Simulation summary

At the rev-vdW-DF2 level, Rh(Me-amd)(CO) adsorbed on Si-terminated MnP-type RhSi(011) (axes b < a < c) precovered with 15.2 Si per nm² (1.58 nm² cell, Me-amd: N,N'-dimethylacetamidinate) (remark: the surface itself rearranges; an adsorbed state may be short-lived) shows an intra-adsorbate C–O bond length of 1.15 Å.
At the rev-vdW-DF2 level, Zr(CH3O)(MeCp)(CH3) adsorbed on Al-terminated D023-ZrAl3(110) shows an intra-adsorbate C–O bond length of 1.43 Å.